- Sc3Mg2Pt3 in #193: r2SCAN meta-GGA shortest Sc–Pt bond length 2.72 angstrom, Mg–Mg nearest-neighbor distance 2.73 angstrom
- Mg2Pd3Ga in #65: r2SCAN meta-GGA shortest Pd–Ga bond length 2.62 angstrom, shortest Mg–Pd bond length 2.68 angstrom
- Sr3Pd5Al6 in #59: r2SCAN meta-GGA shortest Pd–Al bond length 2.50 angstrom, shortest Sr–Pd bond length 3.16 angstrom
- Sc2S in #62: r2SCAN meta-GGA shortest Sc–S bond length 2.59 angstrom
- 4H-PbI2: r2SCAN+rVV10 shortest Pb–I bond length 3.24 angstrom
- EuAuSn in #44: r2SCAN meta-GGA shortest Au–Sn bond length 2.76 angstrom, shortest Eu–Au bond length 3.22 angstrom, shortest Eu–Sn bond length 3.30 angstrom
- Ba2Pd6PtSb in #12: r2SCAN meta-GGA shortest Pd–Sb bond length 2.59 angstrom, shortest Pd–Pt bond length 2.68 angstrom, shortest Ba–Pd bond length 3.27 angstrom
- NiVTe2 in #53: r2SCAN+rVV10 shortest Ni–Te bond length 2.49 angstrom, shortest Ni–V bond length 2.59 angstrom
- ZrFe10B3 in #225: r2SCAN meta-GGA shortest Fe–B bond length 2.13 angstrom, shortest Zr–Fe bond length 2.57 angstrom
- KBeP3O9 in #19: r2SCAN meta-GGA shortest P–O bond length 1.47 angstrom, shortest Be–O bond length 1.60 angstrom, shortest K–O bond length 2.72 angstrom
- SrPtSn3 in #107: r2SCAN meta-GGA shortest Pt–Sn bond length 2.60 angstrom, shortest Sr–Sn bond length 3.55 angstrom
- ScZrCd6 in #187: r2SCAN meta-GGA Cd–Cd nearest-neighbor distance 3.04 angstrom, shortest Sc–Cd bond length 3.04 angstrom, shortest Zr–Cd bond length 3.04 angstrom
- CuAu8Zn2 in #12: r2SCAN meta-GGA shortest Au–Zn bond length 2.69 angstrom, shortest Cu–Au bond length 2.71 angstrom
- ScZrCS in #164: r2SCAN meta-GGA shortest Sc–C bond length 2.32 angstrom, shortest Zr–C bond length 2.33 angstrom, shortest Zr–S bond length 2.67 angstrom
- Ag2MnInSe4 in #82: r2SCAN+rVV10 shortest Mn–Se bond length 2.46 angstrom, shortest In–Se bond length 2.59 angstrom, shortest Ag–Se bond length 2.61 angstrom
- Ca2AgAl7 in P-4m2: r2SCAN meta-GGA Al–Al nearest-neighbor distance 2.56 angstrom, shortest Ag–Al bond length 2.63 angstrom, shortest Ca–Al bond length 3.27 angstrom